CrCl2 → CrCl + Cl (gas phase) was studied in PBE0-D3(BJ)//ωB97X-D3(BJ) (remark: not checked against measurements), where its bond dissociation energy at 0 K equals 3.75 eV.
Within r2SCAN, Cu on Al's site in zinc-blende AlP (space group F-43m) (charge -2) is found to have a diagonal element of the isotropic on-site force-constant matrix of Cu of 5.6 eV/Å².
the gas-phase dissociative electron attachment e⁻ + ZrF3(OH) → ZrF3⁻ + OH was studied in r2SCAN-D4//ωB97X-D3(BJ) (remark: not checked against measurements), where its thermochemical threshold E_th(0 K) equals 4.59 eV.
Within ωB97M-V//ωB97X-D3(BJ), the gas-phase dissociation HfCp(NMe2)3 → HfCp(NMe2)2 + NMe2 (remark: not checked against measurements) is found to have a bond dissociation energy at 0 K of 3.92 eV.